First-principles data

KCuMnN2 (space group P-4m2, tetragonal) / SevenNet-0 (machine-learned potential) / bulk modulus 65 GPa